Calculations on Mn6 Pd1 Pt1 (Fm-3m) with WC yield a net moment of 0.4 μB per atom.

With vdW-DF-C09, we obtain for I1 K1 Ni1 O6 (P312) (-1.2% uniaxial strain along [0001]) an energy relative to the unstrained cell of 0.382 meV/atom and a uniaxial stress, positive in tension of -0.564 GPa.